Q: What does r2SCAN+D3(BJ)-ATM give for the (110) surface of CaCuO2 (calcium copper oxide) (Cmmm) (thickness t = 13.5 Å)?
A: The E_vac − E_F is 5.85 eV.

Q: What does PBEsol give for the (110) surface of CoNi4Al5 (C2/m) (7.6 Å film)?
A: The E_vac − E_F is 4.57 eV.

Q: What does r²SCAN give for the (001) surface of CoCu2Al8 (C2/m) (9.9 Å film)?
A: The E_vac − E_F is 4.04 eV.

Task: estimate the r2SCAN+SOC result for the (100) intermetallic AuAl surface (Pnma) (thickness t = 15.5 Å).
Answer: E_vac − E_F 4.38 eV

Q: What does HSE06 give for the (101) intermetallic MgPt5Zn4 surface (P4/mmm) (thickness t = 8.5 Å)?
A: The E_vac − E_F is 4.09 eV.

Task: estimate the LDA result for the (001) surface of ZrNiGe (zirconium nickel germanide) (Pnma) (thickness t = 7.3 Å).
Answer: E_vac − E_F 3.76 eV

Task: estimate the r²SCAN result for the (101) surface of Ti4CoGe3 (titanium cobalt germanide) (I4/mcm) (thickness t = 8.8 Å).
Answer: E_vac − E_F 4.08 eV

Task: estimate the r²SCAN result for the (10-10) surface of MnAl6Si2 (manganese aluminum silicide) (P-62m) (thickness t = 17.7 Å).
Answer: E_vac − E_F 3.72 eV